Simulation summary

ωB97X-D3(BJ) run on gaseous RuH(CO)4, name: tetracarbonylhydridoruthenium finished: largest C-Ru-H angle = 173 degrees